First-principles data

LDA run on Ca2As3PN8 (P1) (remark: doubtful: it includes the strain energy of another functional's geometry) finished: energy of mixing from CaP2N4 and CaAs2N4 in the Cc structure = 13.66 meV/atom
BEEF-vdW run on Ca₂AsP₃N₈ (#1) finished: energy of mixing from CaP2N4 and CaAs2N4 in the Cc structure = 11.6 meV/atom